Relaxed structures from a DFT study of these cases:
- HfCl4 adsorbed on a full inhibitor layer of pivalic acid (bound by tBuCOOH + OH* → C5H9O2* + H2O; 3.3 per nm²) on amorphous HfO2 with 6.7 OH per nm²
- the reaction O-H* + HfCl4 → O-HfCl3* + HCl at a full inhibitor layer of pivalic acid (bound by tBuCOOH + OH* → C5H9O2* + H2O; 3.3 per nm²) on amorphous HfO2 with 6.7 OH per nm²
- the reaction [C5H9O2]* + HfCl4 → Cl* + [C5H9O2]HfCl3* at a full inhibitor layer of pivalic acid (bound by tBuCOOH + OH* → C5H9O2* + H2O; 3.3 per nm²) on amorphous HfO2 with 6.7 OH per nm²
- the reaction HfCl4 → HfCl3* + Cl* at a full inhibitor layer of pivalic acid (bound by tBuCOOH + OH* → C5H9O2* + H2O; 3.3 per nm²) on amorphous HfO2 with 6.7 OH per nm²
- HfCl4 adsorbed on a full inhibitor layer of pivalic acid (bound by tBuCOOH + OH* → C5H9O2* + H2O; 3.3 per nm²), less one molecule per cell, on amorphous HfO2 with 6.7 OH per nm²
- the reaction [C5H9O2]* + HfCl4 → Cl* + [C5H9O2]HfCl3* at a full inhibitor layer of pivalic acid (bound by tBuCOOH + OH* → C5H9O2* + H2O; 3.3 per nm²), less one molecule per cell, on amorphous HfO2 with 6.7 OH per nm²
- the reaction O-H* + HfCl4 → O-HfCl3* + HCl at a full inhibitor layer of pivalic acid (bound by tBuCOOH + OH* → C5H9O2* + H2O; 3.3 per nm²), less one molecule per cell, on amorphous HfO2 with 6.7 OH per nm²
- the reaction HfCl4 → HfCl3* + Cl* at a full inhibitor layer of pivalic acid (bound by tBuCOOH + OH* → C5H9O2* + H2O; 3.3 per nm²), less one molecule per cell, on amorphous HfO2 with 6.7 OH per nm²

They can include metastable forms and reference structures, such as a clean host or a free molecule. Learned potentials proposed many of the starting structures, and made any amorphous part.

A slab (C15Cl4H38Hf29O66), relaxed in r2SCAN+rVV10 with the first 49 atoms held:
152
Lattice="11.0452 0 0 -0.3012 10.8186 0 0 0 30" pbc="T T F"
H 3.936 6.808 6
O 4.147 7.473 6.655
H 0.503 1.544 7.021
H 2.618 3.776 7.005
O 1.034 0.885 7.479
O 1.971 3.436 7.627
H 6.892 8.544 7.691
O 1.544 9.102 7.87
O 9.528 8.735 8.066
Hf 3.057 7.979 8.209
H 4.377 10.627 8.22
O 2.018 6.307 8.3
O 4.565 9.685 8.312
O 6.901 8.257 8.61
Hf -0.088 9.996 8.559
O 10.165 4.413 8.75
Hf 2.333 1.742 8.914
O 4.261 1.958 8.916
Hf 1.026 4.792 8.981
H 6.879 6.044 8.958
O 9.872 0.572 9.287
O 6.962 5.309 9.578
O 7.571 2.533 9.751
Hf 8.725 8.243 9.782
O 1.72 0.124 9.932
Hf 5.617 9.168 10.042
O 1.548 3.061 10.13
Hf 8.717 4.309 10.109
O 3.958 7.954 10.117
Hf 5.618 2.347 10.356
O 9.403 6.454 10.389
O 10.53 9.066 10.431
O 5.564 0.263 10.567
Hf 8.797 1.012 10.78
O 7.66 9.826 10.836
O 0.983 5.385 10.872
O 5.046 4.194 10.951
O 6.887 7.56 10.973
O 9.74 2.813 11.216
Hf 6.206 5.764 11.69
O 1.466 8.172 11.661
Hf 0.733 10.249 11.7
Hf -0.152 6.857 11.828
Hf 0.517 3.438 11.92
O 7.726 4.499 11.956
O 4.279 2.079 12.061
O 6.846 1.814 12.203
Hf 3.387 7.977 12.179
O 5.192 9.052 12.168
O 10.034 0.182 12.222
O 1.054 1.507 12.379
O 4.185 6.152 12.362
O 10.264 5.03 12.577
O 2.84 10.184 12.619
Hf 5.137 0.308 12.687
Hf 4.017 3.985 12.761
O 9.386 8.12 12.766
Hf 7.35 8.689 12.774
O 2.025 4.151 13.15
O 6.773 6.86 13.466
Hf 7.427 3.186 13.575
O 5.77 4.318 13.59
O 6.652 10.449 13.58
O 0.471 9.914 13.72
O 0.383 6.84 13.872
Hf 10.801 1.065 13.983
O 8.856 1.742 14.18
O -0.047 3.14 14.193
O 2.986 8.095 14.271
O 3.766 2.862 14.516
Hf 10.225 5.125 14.558
O 4.399 0.263 14.705
Hf 10.117 8.595 14.71
Hf 2.258 10.076 14.749
O 8.26 4.729 14.764
O 7.9 8.709 14.885
O 1.598 1.216 15.15
O 6.566 1.875 15.141
Hf 1.862 3.373 15.06
Hf 7.945 0.217 15.191
H 4.943 6.661 15.163
O 3.207 5.288 15.292
O 9.617 10.518 15.317
Hf 7.485 6.637 15.396
Hf 1.811 6.84 15.391
O 9.529 6.815 15.549
O 0.753 5 15.825
O 0.837 8.582 15.827
Hf 4.754 1.927 15.88
O 5.45 6.514 15.981
O 3.015 3.254 16.901
O 5.539 3.689 16.892
O 2.826 9.898 16.859
H 6.484 3.899 16.97
Hf 4.13 5.203 17.056
H 6.538 9.498 17.145
O 6.788 10.435 17.073
O 7.639 5.459 17.28
O 2.747 6.832 17.276
Cl 8.796 1.88 17.437
O 7.679 7.627 17.454
O 4.149 0.897 17.611
H 0.343 10.739 17.627
C 3 10.769 17.746
H 2.773 2.959 17.787
H 2.785 7.598 17.857
C 7.951 6.496 17.959
H 1.171 1.55 18.066
H 10.301 5.205 18.105
H 10.579 6.955 18.127
C 1.056 0.527 18.436
H 1.337 8.755 18.644
C 10.224 6.105 18.718
Hf 7.407 0.508 18.949
O 4.958 6.159 18.947
O 3.434 4.608 19.049
C 2.088 10.765 18.958
C 8.781 6.334 19.212
H 0.344 0.552 19.261
H 8.4 4.205 19.382
C 1.838 9.33 19.427
H 9.117 8.447 19.509
H -0.168 5.991 19.586
Cl 6.171 2.302 19.725
C 4.159 5.474 19.654
H 2.776 8.844 19.713
Cl 5.655 9.597 19.68
H 3.089 1.844 19.767
C 8.312 5.105 19.988
C 2.919 0.816 20.093
C 8.736 7.591 20.065
H 7.268 5.208 20.291
H 1.184 9.342 20.301
H 7.721 7.824 20.39
Cl 9.076 0.201 20.546
H 3.862 0.433 20.485
H 2.184 0.834 20.9
H 8.923 4.982 20.885
H 2.133 6.786 20.869
H 9.363 7.459 20.95
H 1.893 5.043 21.07
C 3.984 5.655 21.148
H 4.47 7.77 21.241
C 2.485 5.897 21.398
H 5.862 6.711 21.429
H 3.868 3.496 21.455
C 4.805 6.826 21.669
H 5.475 4.178 21.75
C 4.404 4.358 21.854
H 2.323 6.05 22.467
H 4.702 6.886 22.754
H 4.175 4.448 22.918

A slab (C15Cl4H38Hf29O66), relaxed in r2SCAN+rVV10 with the first 49 atoms held:
152
Lattice="11.0452 0 0 -0.3012 10.8186 0 0 0 30" pbc="T T F"
H 3.936 6.808 6
O 4.147 7.473 6.655
H 0.503 1.544 7.021
H 2.618 3.776 7.005
O 1.034 0.885 7.479
O 1.971 3.436 7.627
H 6.892 8.544 7.691
O 1.544 9.102 7.87
O 9.528 8.735 8.066
Hf 3.057 7.979 8.209
H 4.377 10.627 8.22
O 2.018 6.307 8.3
O 4.565 9.685 8.312
O 6.901 8.257 8.61
Hf -0.088 9.996 8.559
O 10.165 4.413 8.75
Hf 2.333 1.742 8.914
O 4.261 1.958 8.916
Hf 1.026 4.792 8.981
H 6.879 6.044 8.958
O 9.872 0.572 9.287
O 6.962 5.309 9.578
O 7.571 2.533 9.751
Hf 8.725 8.243 9.782
O 1.72 0.124 9.932
Hf 5.617 9.168 10.042
O 1.548 3.061 10.13
Hf 8.717 4.309 10.109
O 3.958 7.954 10.117
Hf 5.618 2.347 10.356
O 9.403 6.454 10.389
O 10.53 9.066 10.431
O 5.564 0.263 10.567
Hf 8.797 1.012 10.78
O 7.66 9.826 10.836
O 0.983 5.385 10.872
O 5.046 4.194 10.951
O 6.887 7.56 10.973
O 9.74 2.813 11.216
Hf 6.206 5.764 11.69
O 1.466 8.172 11.661
Hf 0.733 10.249 11.7
Hf -0.152 6.857 11.828
Hf 0.517 3.438 11.92
O 7.726 4.499 11.956
O 4.279 2.079 12.061
O 6.846 1.814 12.203
Hf 3.387 7.977 12.179
O 5.192 9.052 12.168
O 10.033 0.182 12.223
O 1.053 1.507 12.379
O 4.183 6.153 12.363
O 10.267 5.029 12.577
O 2.837 10.188 12.622
Hf 5.137 0.31 12.686
Hf 4.02 3.982 12.763
O 9.385 8.116 12.771
Hf 7.35 8.683 12.778
O 2.028 4.149 13.153
O 6.77 6.861 13.472
Hf 7.426 3.188 13.575
O 5.771 4.328 13.587
O 6.654 10.45 13.574
O 0.467 9.911 13.72
O 0.386 6.837 13.874
Hf 10.799 1.063 13.982
O 8.855 1.742 14.186
O -0.046 3.139 14.195
O 2.988 8.096 14.272
O 3.775 2.858 14.525
Hf 10.229 5.124 14.559
O 4.403 0.252 14.713
Hf 10.115 8.59 14.716
O 8.265 4.732 14.752
Hf 2.253 10.078 14.751
O 7.896 8.703 14.896
O 1.595 1.213 15.148
O 6.559 1.902 15.116
Hf 1.864 3.372 15.061
Hf 7.937 0.218 15.184
H 4.947 6.607 15.181
O 3.209 5.282 15.3
O 9.609 10.512 15.311
Hf 7.485 6.629 15.406
Hf 1.815 6.842 15.39
O 9.533 6.81 15.556
O 0.753 4.998 15.832
O 0.841 8.582 15.827
Hf 4.762 1.914 15.887
O 5.453 6.485 16.003
O 3.009 3.244 16.898
H 5.983 9.635 16.889
O 2.807 9.934 16.867
O 6.49 10.459 16.932
O 5.527 3.658 16.959
H 6.47 3.888 17.019
Hf 4.113 5.182 17.074
O 7.658 5.389 17.253
O 2.751 6.834 17.275
Cl 8.726 1.65 17.466
O 7.695 7.551 17.492
H 0.617 0.069 17.61
O 4.122 0.924 17.648
H 2.767 2.94 17.781
C 2.969 10.799 17.764
C 7.996 6.406 17.948
H 2.77 7.583 17.88
H 1.185 1.657 18.145
H 10.692 6.755 18.166
C 1.036 0.619 18.455
H 9.847 4.425 18.507
H 1.239 8.82 18.551
Hf 7.287 0.223 18.883
H 9.836 8.145 18.856
O 3.341 4.592 19.041
O 4.896 6.114 18.998
C 10.096 7.1 19.016
C 2.042 10.788 18.966
C 8.844 6.23 19.191
H 0.31 0.619 19.268
H 8.384 4.115 19.447
C 9.253 4.768 19.357
C 1.724 9.348 19.373
Cl 5.426 9.369 19.488
C 4.058 5.443 19.673
H 2.631 8.819 19.679
H 3.108 1.806 19.853
Cl 6.311 2.049 19.93
H 10.71 7.027 19.917
C 2.895 0.774 20.138
H 1.035 9.354 20.22
H 9.858 4.666 20.262
H 7.663 7.705 20.281
Cl 8.735 10.333 20.251
C 8.03 6.687 20.405
H 3.815 0.337 20.525
H 7.174 6.027 20.55
H 2.152 0.789 20.938
H 1.801 6.283 20.968
H 1.954 4.531 21.148
C 3.859 5.595 21.169
H 8.658 6.647 21.299
H 3.849 7.765 21.273
H 5.453 7.059 21.417
H 4.223 3.464 21.485
C 2.358 5.49 21.472
H 5.672 4.468 21.644
C 4.407 6.922 21.681
C 4.599 4.425 21.839
H 2.202 5.594 22.548
H 4.314 6.95 22.769
H 4.445 4.482 22.919

A slab (C15H38Hf28O66), relaxed in r2SCAN+rVV10 with the first 49 atoms held:
147
Lattice="11.0452 0 0 -0.3012 10.8186 0 0 0 30" pbc="T T F"
H 3.936 6.808 6
O 4.147 7.473 6.655
H 0.503 1.544 7.021
H 2.618 3.776 7.005
O 1.034 0.885 7.479
O 1.971 3.436 7.627
H 6.892 8.544 7.691
O 1.544 9.102 7.87
O 9.528 8.735 8.066
Hf 3.057 7.979 8.209
H 4.377 10.627 8.22
O 2.018 6.307 8.3
O 4.565 9.685 8.312
O 6.901 8.257 8.61
Hf -0.088 9.996 8.559
O 10.165 4.413 8.75
Hf 2.333 1.742 8.914
O 4.261 1.958 8.916
Hf 1.026 4.792 8.981
H 6.879 6.044 8.958
O 9.872 0.572 9.287
O 6.962 5.309 9.578
O 7.571 2.533 9.751
Hf 8.725 8.243 9.782
O 1.72 0.124 9.932
Hf 5.617 9.168 10.042
O 1.548 3.061 10.13
Hf 8.717 4.309 10.109
O 3.958 7.954 10.117
Hf 5.618 2.347 10.356
O 9.403 6.454 10.389
O 10.53 9.066 10.431
O 5.564 0.263 10.567
Hf 8.797 1.012 10.78
O 7.66 9.826 10.836
O 0.983 5.385 10.872
O 5.046 4.194 10.951
O 6.887 7.56 10.973
O 9.74 2.813 11.216
Hf 6.206 5.764 11.69
O 1.466 8.172 11.661
Hf 0.733 10.249 11.7
Hf -0.152 6.857 11.828
Hf 0.517 3.438 11.92
O 7.726 4.499 11.956
O 4.279 2.079 12.061
O 6.846 1.814 12.203
Hf 3.387 7.977 12.179
O 5.192 9.052 12.168
O 9.999 0.182 12.254
O 1.034 1.494 12.379
O 4.181 6.153 12.371
O 10.273 5.023 12.584
O 2.82 10.189 12.614
Hf 5.127 0.315 12.681
Hf 4.05 3.961 12.802
O 9.394 8.115 12.779
Hf 7.359 8.691 12.76
O 2.057 4.102 13.155
O 6.783 6.871 13.464
O 6.648 10.459 13.531
Hf 7.453 3.201 13.56
O 5.804 4.366 13.577
O 0.453 9.914 13.731
O 0.396 6.828 13.876
Hf 10.79 1.062 14.002
O -0.029 3.136 14.2
O 8.866 1.755 14.252
O 2.976 8.098 14.27
O 3.847 2.826 14.601
Hf 10.247 5.125 14.569
O 4.395 0.221 14.7
Hf 10.11 8.614 14.729
O 8.281 4.738 14.779
Hf 2.25 10.072 14.752
O 7.892 8.733 14.876
O 6.564 1.973 15.003
Hf 1.905 3.337 15.068
H 5.004 6.352 15.107
Hf 7.881 0.204 15.152
O 1.591 1.201 15.162
O 3.214 5.256 15.286
Hf 7.493 6.641 15.385
Hf 1.822 6.832 15.383
O 9.587 10.531 15.382
O 9.536 6.829 15.56
O 0.77 4.987 15.835
O 0.838 8.564 15.841
Hf 4.876 1.791 15.948
O 5.483 6.323 15.954
O 6.581 0.253 16.759
O 2.968 3.26 16.949
O 2.771 9.945 16.883
H 6.461 3.866 17.042
O 5.533 3.588 17.055
Hf 4.11 5.125 17.062
O 7.721 5.481 17.326
O 2.778 6.788 17.274
H 6.103 10.305 17.313
O 7.551 7.656 17.396
O 4.016 0.946 17.735
H 2.718 2.942 17.821
H 0.27 10.718 17.787
C 2.92 10.784 17.808
H 2.811 7.535 17.876
C 7.898 6.572 17.956
H 10.564 6.401 18.223
H 1.052 1.484 18.415
H 10.051 8.073 18.495
H 1.36 8.661 18.592
C 0.982 0.42 18.655
C 10.072 7.072 18.931
O 4.98 6.078 18.978
O 3.379 4.604 19.098
C 2.052 10.655 19.052
H 9.312 4.528 19.226
C 8.65 6.59 19.269
C 1.876 9.18 19.4
H 0.291 0.31 19.494
H 2.845 8.708 19.59
C 4.177 5.399 19.689
H 10.666 7.102 19.848
H 7.988 8.586 19.791
H 7.722 4.743 19.946
C 8.714 5.184 19.86
H 3.067 1.669 19.982
C 2.946 0.613 20.224
C 7.988 7.584 20.223
H 1.273 9.078 20.306
H 6.954 7.302 20.42
H 3.927 0.22 20.501
H 9.172 5.218 20.852
H 2.285 0.53 21.09
C 4.153 5.494 21.208
H 4.889 7.546 21.154
H 8.536 7.61 21.169
H 2.011 5.141 21.347
H 5.556 3.827 21.356
H 6.319 5.422 21.442
H 3.139 7.408 21.384
H 2.988 3.685 21.523
C 4.103 6.963 21.635
C 5.443 4.846 21.733
C 2.94 4.748 21.76
H 4.232 7.031 22.717
H 5.403 4.804 22.824
H 2.912 4.859 22.846

A slab (C15Cl3H37Hf29O66), relaxed in r2SCAN+rVV10 with the first 49 atoms held:
150
Lattice="11.0452 0 0 -0.3012 10.8186 0 0 0 30" pbc="T T F"
H 3.936 6.808 6
O 4.147 7.473 6.655
H 0.503 1.544 7.021
H 2.618 3.776 7.005
O 1.034 0.885 7.479
O 1.971 3.436 7.627
H 6.892 8.544 7.691
O 1.544 9.102 7.87
O 9.528 8.735 8.066
Hf 3.057 7.979 8.209
H 4.377 10.627 8.22
O 2.018 6.307 8.3
O 4.565 9.685 8.312
O 6.901 8.257 8.61
Hf -0.088 9.996 8.559
O 10.165 4.413 8.75
Hf 2.333 1.742 8.914
O 4.261 1.958 8.916
Hf 1.026 4.792 8.981
H 6.879 6.044 8.958
O 9.872 0.572 9.287
O 6.962 5.309 9.578
O 7.571 2.533 9.751
Hf 8.725 8.243 9.782
O 1.72 0.124 9.932
Hf 5.617 9.168 10.042
O 1.548 3.061 10.13
Hf 8.717 4.309 10.109
O 3.958 7.954 10.117
Hf 5.618 2.347 10.356
O 9.403 6.454 10.389
O 10.53 9.066 10.431
O 5.564 0.263 10.567
Hf 8.797 1.012 10.78
O 7.66 9.826 10.836
O 0.983 5.385 10.872
O 5.046 4.194 10.951
O 6.887 7.56 10.973
O 9.74 2.813 11.216
Hf 6.206 5.764 11.69
O 1.466 8.172 11.661
Hf 0.733 10.249 11.7
Hf -0.152 6.857 11.828
Hf 0.517 3.438 11.92
O 7.726 4.499 11.956
O 4.279 2.079 12.061
O 6.846 1.814 12.203
Hf 3.387 7.977 12.179
O 5.192 9.052 12.168
O 9.998 0.178 12.27
O 1.04 1.493 12.363
O 4.193 6.151 12.359
O 10.27 5.035 12.576
O 2.818 10.186 12.631
Hf 5.107 0.294 12.687
Hf 4.016 3.982 12.766
O 9.403 8.118 12.79
Hf 7.358 8.695 12.773
O 2.029 4.15 13.149
O 6.786 6.885 13.495
Hf 7.432 3.19 13.563
O 5.781 4.318 13.589
O 6.587 10.417 13.555
O 0.442 9.927 13.735
O 0.377 6.86 13.879
Hf 10.832 1.073 13.992
O -0.031 3.138 14.145
O 8.884 1.728 14.213
O 3.036 8.081 14.254
O 3.757 2.849 14.506
Hf 10.245 5.129 14.557
O 4.412 0.237 14.73
O 8.277 4.743 14.733
Hf 10.147 8.594 14.742
Hf 2.261 10.078 14.789
O 7.983 8.791 14.892
Hf 7.929 0.222 15.135
O 1.643 1.176 15.1
O 6.577 1.886 15.086
Hf 1.861 3.352 15.074
H 4.978 6.58 15.186
O 3.238 5.257 15.283
Hf 7.511 6.617 15.421
Hf 1.857 6.829 15.352
O 9.549 6.821 15.567
O 9.699 10.612 15.568
O 0.786 5.015 15.787
O 0.933 8.6 15.782
Hf 4.789 1.939 15.868
O 5.475 6.441 16.01
O 3.028 3.186 16.892
O 5.539 3.662 16.962
H 6.473 3.939 17.015
O 2.865 9.87 16.993
O 7.871 0.298 17.131
Hf 4.105 5.162 17.068
O 7.67 5.296 17.202
Cl 10.792 2.452 17.284
O 2.716 6.779 17.26
O 4.414 0.811 17.529
O 7.654 7.444 17.522
Hf 9.66 0.366 17.756
H 2.691 2.911 17.753
C 3.486 10.559 17.832
H 2.654 7.526 17.864
C 7.855 6.289 17.995
Cl 10.484 9.204 18.331
H 10.109 4.924 18.574
H 10.406 6.665 18.731
O 3.353 4.53 19.031
O 4.878 6.084 19.011
C 9.922 5.804 19.19
H 1.887 8.803 19.202
H 8.044 3.882 19.314
H 5.564 9.52 19.303
C 3.507 10.25 19.321
C 8.407 6.03 19.376
H 3.536 8.094 19.366
H 5.729 0.431 19.631
H 1.957 0.555 19.657
C 4.087 5.347 19.681
C 2.874 8.912 19.658
H 3.441 1.538 19.756
C 4.963 10.281 19.809
C 7.804 4.74 19.941
H 8.659 8.113 19.934
C 3.001 0.566 19.984
Cl 9.194 1.015 19.992
H 6.722 4.817 20.024
H 10.37 5.636 20.173
C 8.137 7.226 20.284
H 7.071 7.452 20.317
H 2.744 8.842 20.739
H 8.219 4.554 20.934
H 4.984 10.075 20.882
H 3.015 0.427 21.067
H 1.823 4.916 21.062
H 2.151 6.652 21.079
C 3.943 5.396 21.188
H 3.616 3.248 21.338
H 8.479 7.001 21.298
H 4.697 7.432 21.366
H 5.317 3.719 21.503
C 2.462 5.689 21.486
C 4.29 4.003 21.74
H 5.896 6.187 21.71
C 4.845 6.451 21.817
H 2.316 5.713 22.568
H 4.185 4.019 22.827
H 4.621 6.524 22.883

A slab (C15Cl4H38Hf29O66), relaxed in r2SCAN+rVV10 with the first 49 atoms held:
152
Lattice="11.0452 0 0 -0.3012 10.8186 0 0 0 30" pbc="T T F"
H 3.936 6.808 6
O 4.147 7.473 6.655
H 0.503 1.544 7.021
H 2.618 3.776 7.005
O 1.034 0.885 7.479
O 1.971 3.436 7.627
H 6.892 8.544 7.691
O 1.544 9.102 7.87
O 9.528 8.735 8.066
Hf 3.057 7.979 8.209
H 4.377 10.627 8.22
O 2.018 6.307 8.3
O 4.565 9.685 8.312
O 6.901 8.257 8.61
Hf -0.088 9.996 8.559
O 10.165 4.413 8.75
Hf 2.333 1.742 8.914
O 4.261 1.958 8.916
Hf 1.026 4.792 8.981
H 6.879 6.044 8.958
O 9.872 0.572 9.287
O 6.962 5.309 9.578
O 7.571 2.533 9.751
Hf 8.725 8.243 9.782
O 1.72 0.124 9.932
Hf 5.617 9.168 10.042
O 1.548 3.061 10.13
Hf 8.717 4.309 10.109
O 3.958 7.954 10.117
Hf 5.618 2.347 10.356
O 9.403 6.454 10.389
O 10.53 9.066 10.431
O 5.564 0.263 10.567
Hf 8.797 1.012 10.78
O 7.66 9.826 10.836
O 0.983 5.385 10.872
O 5.046 4.194 10.951
O 6.887 7.56 10.973
O 9.74 2.813 11.216
Hf 6.206 5.764 11.69
O 1.466 8.172 11.661
Hf 0.733 10.249 11.7
Hf -0.152 6.857 11.828
Hf 0.517 3.438 11.92
O 7.726 4.499 11.956
O 4.279 2.079 12.061
O 6.846 1.814 12.203
Hf 3.387 7.977 12.179
O 5.192 9.052 12.168
O 10.026 0.189 12.21
O 1.05 1.507 12.367
O 4.186 6.151 12.363
O 10.253 5.029 12.582
O 2.838 10.192 12.622
Hf 5.123 0.299 12.692
Hf 4.024 3.984 12.767
O 9.396 8.128 12.796
Hf 7.371 8.695 12.771
O 2.032 4.144 13.147
O 6.782 6.845 13.425
Hf 7.43 3.174 13.565
O 5.778 4.326 13.599
O 6.655 10.443 13.597
O 0.461 9.916 13.724
O 0.394 6.822 13.872
Hf 10.775 1.069 13.961
O 8.843 1.772 14.216
O -0.045 3.137 14.176
O 3.023 8.1 14.262
O 3.774 2.848 14.517
Hf 10.241 5.109 14.564
O 4.406 0.251 14.727
O 8.251 4.695 14.846
Hf 10.124 8.596 14.783
Hf 2.239 10.074 14.77
O 7.878 8.623 14.9
Hf 1.867 3.35 15.049
O 1.581 1.221 15.142
H 4.951 6.605 15.113
Hf 7.899 0.222 15.237
O 6.561 1.897 15.15
O 9.555 10.523 15.217
O 3.242 5.293 15.262
Hf 7.492 6.607 15.312
Hf 1.842 6.828 15.35
O 9.523 6.775 15.526
O 0.776 4.985 15.812
O 0.913 8.586 15.788
Hf 4.753 1.915 15.896
O 5.464 6.522 15.936
H 5.896 9.386 16.652
H 6.525 3.82 16.811
O 3.034 3.281 16.888
O 5.573 3.707 16.909
O 2.744 10.021 16.912
O 6.534 10.079 16.869
Hf 4.135 5.213 17.041
O 2.744 6.829 17.251
O 7.554 6.317 17.425
H 0.625 0.215 17.577
O 4.124 0.987 17.654
Cl 8.514 1.32 17.675
Cl 9.646 8.948 17.694
C 3.237 0.082 17.792
H 2.787 2.975 17.769
H 9.536 4.739 17.872
H 2.726 7.573 17.861
H 1.128 1.805 18.179
H 10.456 6.176 18.347
C 0.998 0.752 18.447
C 7.796 6.738 18.583
C 9.845 5.352 18.72
H 1.274 8.935 18.703
Hf 7.596 9.882 18.73
O 4.91 6.209 18.904
C 2.308 0.138 18.991
O 3.43 4.619 19.03
O 7.344 7.856 18.989
H 7.433 4.088 19.052
H 0.241 0.701 19.231
H 10.456 4.733 19.381
C 8.628 5.864 19.507
C 1.733 9.536 19.489
C 4.122 5.518 19.622
H 3.058 2.034 19.76
H 2.662 9.071 19.831
Cl 5.5 10.111 19.834
C 7.761 4.663 19.92
C 2.831 1.027 20.115
H 1.035 9.572 20.328
H 6.883 4.986 20.477
H 9.703 7.498 20.452
H 3.733 0.624 20.571
H 8.352 4.001 20.557
C 9.082 6.646 20.735
H 2.175 7.017 20.748
Cl 8.802 10.539 20.673
H 2.057 1.108 20.882
H 1.794 5.299 20.945
C 3.923 5.746 21.102
H 4.622 7.806 21.082
C 2.438 6.107 21.291
H 8.236 7.027 21.308
H 9.67 5.991 21.381
H 3.561 3.631 21.485
H 5.87 6.64 21.481
C 4.813 6.872 21.61
H 5.247 4.112 21.713
C 4.211 4.43 21.84
H 2.247 6.28 22.352
H 4.627 7.03 22.674
H 4.031 4.576 22.907

A slab (C15H38Hf28O66), relaxed in r2SCAN+rVV10 with the first 49 atoms held:
147
Lattice="11.0452 0 0 -0.3012 10.8186 0 0 0 30" pbc="T T F"
H 3.936 6.808 6
O 4.147 7.473 6.655
H 0.503 1.544 7.021
H 2.618 3.776 7.005
O 1.034 0.885 7.479
O 1.971 3.436 7.627
H 6.892 8.544 7.691
O 1.544 9.102 7.87
O 9.528 8.735 8.066
Hf 3.057 7.979 8.209
H 4.377 10.627 8.22
O 2.018 6.307 8.3
O 4.565 9.685 8.312
O 6.901 8.257 8.61
Hf -0.088 9.996 8.559
O 10.165 4.413 8.75
Hf 2.333 1.742 8.914
O 4.261 1.958 8.916
Hf 1.026 4.792 8.981
H 6.879 6.044 8.958
O 9.872 0.572 9.287
O 6.962 5.309 9.578
O 7.571 2.533 9.751
Hf 8.725 8.243 9.782
O 1.72 0.124 9.932
Hf 5.617 9.168 10.042
O 1.548 3.061 10.13
Hf 8.717 4.309 10.109
O 3.958 7.954 10.117
Hf 5.618 2.347 10.356
O 9.403 6.454 10.389
O 10.53 9.066 10.431
O 5.564 0.263 10.567
Hf 8.797 1.012 10.78
O 7.66 9.826 10.836
O 0.983 5.385 10.872
O 5.046 4.194 10.951
O 6.887 7.56 10.973
O 9.74 2.813 11.216
Hf 6.206 5.764 11.69
O 1.466 8.172 11.661
Hf 0.733 10.249 11.7
Hf -0.152 6.857 11.828
Hf 0.517 3.438 11.92
O 7.726 4.499 11.956
O 4.279 2.079 12.061
O 6.846 1.814 12.203
Hf 3.387 7.977 12.179
O 5.192 9.052 12.168
O 10.001 0.182 12.253
O 1.035 1.494 12.38
O 4.181 6.153 12.37
O 10.272 5.024 12.584
O 2.821 10.19 12.621
Hf 5.122 0.313 12.684
Hf 4.049 3.963 12.8
O 9.394 8.116 12.781
Hf 7.358 8.691 12.76
O 2.056 4.105 13.152
O 6.782 6.871 13.464
O 6.645 10.456 13.531
Hf 7.452 3.199 13.558
O 5.803 4.367 13.577
O 0.455 9.913 13.732
O 0.393 6.829 13.876
Hf 10.79 1.06 14
O -0.029 3.134 14.196
O 8.867 1.757 14.251
O 2.981 8.097 14.271
O 3.844 2.822 14.59
Hf 10.247 5.124 14.569
O 4.394 0.212 14.715
Hf 10.112 8.613 14.73
O 8.281 4.738 14.778
Hf 2.246 10.071 14.767
O 7.893 8.731 14.878
O 6.561 1.97 14.997
Hf 7.884 0.204 15.15
Hf 1.905 3.334 15.063
H 5 6.371 15.11
O 1.59 1.198 15.164
O 3.218 5.253 15.28
Hf 7.493 6.64 15.384
Hf 1.825 6.827 15.373
O 9.588 10.53 15.378
O 9.537 6.828 15.564
O 0.772 4.981 15.831
O 0.85 8.567 15.837
Hf 4.873 1.799 15.943
O 5.479 6.334 15.957
O 6.61 0.258 16.768
O 2.982 3.244 16.934
O 2.76 9.941 16.929
O 5.537 3.596 17.046
H 6.464 3.878 17.036
Hf 4.108 5.125 17.057
O 7.708 5.471 17.319
O 2.764 6.779 17.266
H 6.15 10.313 17.333
O 7.547 7.645 17.403
O 4.067 0.934 17.732
H 2.712 2.925 17.8
H 2.756 7.532 17.86
C 3.026 10.735 17.863
C 7.879 6.556 17.96
H 10.533 6.358 18.262
H 0.851 0.613 18.403
H 10.031 8.031 18.54
H 1.192 8.869 18.522
O 4.963 6.074 18.986
C 10.04 7.028 18.97
O 3.365 4.594 19.086
H 9.244 4.487 19.233
C 2.375 10.544 19.228
C 1.515 0.739 19.262
H 1.893 1.763 19.278
C 8.609 6.557 19.285
C 1.82 9.134 19.372
H 2.639 8.414 19.464
C 4.156 5.389 19.686
H 7.952 8.553 19.81
H 7.649 4.718 19.937
C 8.649 5.146 19.866
H 10.624 7.047 19.894
H 0.933 0.591 20.174
C 7.937 7.55 20.235
C 3.672 0.037 20.346
H 4.062 1.05 20.251
H 1.226 9.056 20.286
H 4.213 10.161 20.325
H 6.897 7.273 20.407
H 9.095 5.166 20.863
C 4.116 5.478 21.206
H 4.856 7.527 21.168
H 8.465 7.565 21.192
H 1.972 5.122 21.317
H 2.876 10.759 21.316
H 5.517 3.811 21.366
H 3.105 7.398 21.381
H 2.948 3.666 21.497
H 6.278 5.405 21.464
C 4.064 6.946 21.639
C 2.897 4.728 21.74
C 5.399 4.829 21.743
H 4.183 7.009 22.723
H 2.855 4.834 22.826
H 5.347 4.785 22.834
